Calculated properties

At the DFT-PBEsol level, Sc2NiIn8 [P4/mmm] (remark: without LO-TO splitting) shows a highest zone-center phonon of 201 cm-1.
At the GAM level, VPt [Pm-3m] (remark: doubtful) shows a refractive index at 589 nm of 1.604.